First-principles data

Formula	Space group	System	Method	Result
Y3Ag3Ga8	C2/m	Zr substituting for Y (17-fold site), 1 in 6	LDA	N(E) within ~0.4 eV of EF 0.338 states/eV per atom
V₅RhPt₄	P4/mmm, #123	(110) slab, 3.8 Å thick film	optB88-vdW	N(E) within ~0.2 eV of EF 1.320 states/eV per atom